r²SCAN gives an In atom (bonded to 6 O; 2.67 Å from the defect) at interstitial H (charge -1; as a hydroxyl; nearest metals Ga at 2.6 Å, In at 2.7 Å, In at 2.7 Å, In at 2.8 Å and Ga at 3.0 Å) in In-Ga-O in the amorphous phase (In:Ga at. ratio 2:1) (remark: such values missed their lab check, which had only other elements; a learned potential made the glass; it may ionize in a larger cell; metals trap two of the electrons, and in HSE06 such forms are almost never as stable as charge +1) a ¹¹⁵In NQCC (C_Q) of -193 MHz and a η (EFG) of 0.58.